Calculated properties

crystal, case, functional, remark, result
Ni-rich (1 0 0) antiphase boundary with displacement vector 1/2[1 -1 1] in CsCl-type NiAl, -, r²SCAN, -, excess volume per area (against the perfect crystal with as many atoms) -0.19 Å; minimum Al–Al separation 2.86 Å; minimum Al-Ni distance 2.41 Å; minimum Ni–Ni separation 2.49 Å
Cu2O(111) surface without adsorbates, "reaction HfCl4 → HfCl3* + Cl* (dissociative adsorption), 1.24 nm² cell", HSE06-D3(BJ)//r²SCAN+rVV10, not checked against measurements; the reference surface relaxed to a lower form, "reactant adsorption energy (negative if bound) -3.83 eV; overall reaction energy, from the separated reactants to the product -3.30 eV"
"amorphous mixed oxide of indium, gallium and zinc in the atomic proportions 5:1:3", "In atom (neighbours O at 2.09, 2.10, 2.18, 2.27, 2.33 and 2.40 Å; nearest metal Zn at 3.08 Å), defect-free, quenched sample 4", r²SCAN, not checked against measurements; a learned potential made the glass, initial-state contribution to the In 1s binding energy shift from the average over In atoms in the defect-free film -0.23 eV
amorphous Si3N4 surface with 4.3 NH2 nm⁻² and 4.3 NH nm⁻², "reaction N-H* + MoO2Cl2 → N-MoO2Cl* + HCl at a full inhibitor layer of HCOOH (bound by HCOOH + NH2* → CHO2* + NH3; 4.3 per nm²), 1.16 nm² cell, gas at 10 Pa", transition-state theory on r²SCAN+rVV10, not checked against measurements; an unconfirmed saddle; its edge-sharing tetrahedra may be unusually reactive; one patch of a glass that a learned potential made; the separated products may be too high; the slab has a lower form; with estimated vibrations, "log10 of the site-normalized net reaction rate in s⁻¹ at 250 °C, with competing channels neglected -2.7; log10 of the site-normalized net reaction rate in s⁻¹ at 400 °C, with competing channels neglected -2.1; log10 of the site-normalized net reaction rate in s⁻¹ at 550 °C, with competing channels neglected -1.7"
bcc molybdenum, "C_i center, in the lowest form on its migration path", r²SCAN, the same calculation in PBEsol missed its lab check, "minimum principal component of the elastic dipole tensor (positive = expansive) 8.4 eV; intermediate principal elastic dipole component (sign convention: positive = expansive) 8.4 eV; P1 (elastic dipole principal values ordered P1 ≥ P2 ≥ P3, positive for dilatation of the crystal) 26.7 eV"
"amorphous mixed oxide of indium, gallium and zinc in the atomic proportions 4:1:1", "O atom (bonded to 3 In at 2.09 to 2.17 Å), defect-free, quenched sample 4", HSE06 on r²SCAN geometries, such values missed their lab check; a learned potential made the glass, ¹⁷O QCC (C_Q) -3.80 MHz
"amorphous mixed oxide of indium, gallium and zinc in the atomic proportions 5:1:6", "Zn atom (with a share of the trapped electrons; neighbours O at 1.93, 2.00 and 2.07 Å; nearest metal In at 2.54 Å; 1.54 Å from the defect) at an O vacancy (charge 0; the missing O was bonded to 1 In and 3 Zn; nearest metals In at 1.5 Å, Zn at 1.5 Å, Zn at 2.4 Å, Zn at 2.9 Å and In at 3.5 Å)", r²SCAN ΔSCF, not checked against measurements; a learned potential made the glass; it may ionize in a larger cell, "Zn 2p chemical shift in binding energy, referenced to the average of all Zn sites in the defect-free film -0.20 eV"
gas-phase ion-pair formation e⁻ + SnMe2I2 → SnMe2I⁺ + I⁻ + e⁻, -, CCSD(T)//ωB97X-D3(BJ), not checked against measurements, minimum energy thermochemically required for the reaction at 0 K 6.65 eV